Computed values

r²SCAN+rVV10 predicts that MoMg6H12 (R-3) has a magnetization M of 0.00 μ_B/atom.
PBE predicts that Os4ZrLa (P-3m1) has a magnetization M of 0.00 μ_B/atom.
r²SCAN predicts that Ir6NbTi (P4/mmm) has a magnetization M of 0.00 μ_B/atom.
r²SCAN+rVV10 predicts that CuLi4Cl5 (I4/m) has a magnetization M of 0.00 μ_B/atom.
r²SCAN predicts that GaCl2 (Pnna) has a magnetization M of 0.00 μ_B/atom.
r²SCAN predicts that Y3MgNi2Ag (Pmmn) (remark: the magnetic order is undecided) has a magnetization M of 0.09 μ_B/atom.
PBE gives CsPt2 (Cmmm) a magnetization M of 0.00 μ_B/atom.
r²SCAN gives Al2Ni3Si (P2_12_12_1) a magnetization M of 0.00 μ_B/atom.
r²SCAN gives Zn26CdS27 (F-43m) a magnetization M of 0.00 μ_B/atom.
PBE predicts that Hg3CuTe4 (P-43m) has a magnetization M of 0.00 μ_B/atom.
PBE gives Pd2La (P6/mmm) a magnetization M of 0.00 μ_B/atom.
r²SCAN+rVV10 gives Ti2KAs2H (P4/mmm) a magnetization M of 0.13 μ_B/atom.
r²SCAN gives beta-GaO2H (Pmn2_1) a magnetization M of 0.00 μ_B/atom.
r²SCAN predicts that Al4AcBa (P6/mmm) has a magnetization M of 0.00 μ_B/atom.
r²SCAN gives Sr3GdAl8 (R3m) (remark: the magnetic order is undecided) a magnetization M of 0.00 μ_B/atom.
r²SCAN gives TiP2 (I4/mcm) a magnetization M of 0.00 μ_B/atom.
r²SCAN gives ScZrN2 (R-3m) a magnetization M of 0.00 μ_B/atom.
r²SCAN predicts that Rh2CsSb2 (I4/mmm) has a magnetization M of 0.00 μ_B/atom.
PBEsol predicts that spinel WNa2O4 has a magnetization M of 0.00 μ_B/atom.
r²SCAN predicts that CsCl-type AlIr has a magnetization M of 0.00 μ_B/atom.
r²SCAN+rVV10 gives Pb2TlBrCl6 (C2/m) a magnetization M of 0.00 μ_B/atom.
r²SCAN+rVV10 predicts that Zr2InCsO6 (Immm) has a magnetization M of 0.00 μ_B/atom.
r²SCAN+rVV10 gives ThPbF8 (P2_12_12) a magnetization M of 0.00 μ_B/atom.
r²SCAN+rVV10 predicts that GaHf2Sb3 (P-4m2) has a magnetization M of 0.00 μ_B/atom.